{"formula": "orthorhombic MgSnAsP", "sg": "I2_12_12_1, orthorhombic", "case": "Ne interstitial defect (Ne_i)", "xc": "the study of a defect (r2SCAN+rVV10, against HSE06's band edges)", "defect's formation energy in mid-gap, under the growth that favours it [eV]": 1.05, "interstitial's formation energy in mid-gap, from its element [eV]": 1.05}